First-principles data

Within r2SCAN, monoclinic Na₂SiN₂ in No. 12 is found to have a ⟨d⟩ from the Si site to its 2 NNs of 1.600 angstrom.